First-principles data

Compound	System	Method	Remark	BE(Ir 4f7/2) relative to the Fermi edge with single-line experimental calibration [eV]	XPS chemical shift of Ir 4f7/2 from the substrate component [eV]
clean Ir(111)	surface Ir atom (bonded to H and 9 Ir; 0.1 Å above the adsorbate-free surface's top heavy atom) beside intact adsorbed SiH(NMe2)3, surface concentration Γ = 0.98 nm⁻²	PBEsol ΔSCF on r2SCAN+rVV10 geometries	its lab check passed, but had no case like this; at best metastable, as a reacted form is lower	60.57	-0.23